Computed values

- RuFeNb6 [#200]: PET-OMat-S (machine-learned potential) speed of sound (longitudinal, polycrystalline) 5.782 km/s, transverse wave speed cT in a polycrystalline solid 2.869 km/s, Debye temperature ΘD from the average sound velocity 373.1 K
- FeAl [Pm-3m], +1.6% biaxial strain in the (111) plane: GGA-PBEsol magnetic moment 0.35 μ_B/atom
- Al3IrTa2 [#194], at 16 gigapascals: r²SCAN cell volume per atom 14.3 A^3/atom
- CdAlPS [R3m]: r²SCAN bulk elastic modulus 75 GPa
- ordered SrPb2O2Br0.5Cl1.5 [#1], biaxially strained by -3% in the (001) plane, cell otherwise fixed: r²SCAN+rVV10 nearest-neighbor distance averaged over all atoms 2.463 angstrom, shortest Cl nearest-neighbour distance 2.832 angstrom, first-shell Cl bond distance (max.) 2.882 angstrom
- SnSTe [#53]: OFR2 (remark: doubtful: a label or description may not fit the structure that was computed) DOS within ~0.4 eV of EF 0.184 states/eV per atom
- Pt3WS8 [#12]: vdW-DF DOS within ~0.4 eV of EF 0.256 states/eV per atom
- ordered V6CrSi0.5Ge0.5 [#202]: r²SCAN ΔHf -0.20 eV per atom
- V4N [Pm-3m], -1% biaxial strain in the (110) plane: MVS calculated bandgap 0.00 eV
- Ag4HfSc5 [#123]: PET-OMat-S (machine-learned potential) C44 48.98 GPa, Poisson's ratio νH in the Hill approximation 0.323, speed of sound (longitudinal, polycrystalline) 4.233 km/s, transverse wave speed cT in a polycrystalline solid 2.165 km/s, Debye temperature ΘD from the average sound velocity 262.4 K
- WMgN2 [#194], (0001) in-plane biaxial strain of +1%: mBJ me* 0.47 m_0
- Sn3S2Se2Te2 [P3m1]: r²SCAN+rVV10 DOS within ~0.2 eV of EF 0.216 states/eV per atom
- CBrN [I4mm], at 4 GPa: PBEsol+D3(BJ) calculated minimum vertical band gap 3.129 eV
- CsSiH [#11]: HSE calculated bandgap 0.93 eV
- LiLuCl4 [I41/a], +1.2% biaxial strain in the (100) plane: r²SCAN me* 6.80 m_0
- Ga2B4As3Sb3 [#156]: r²SCAN ΔHf 0.08 eV per atom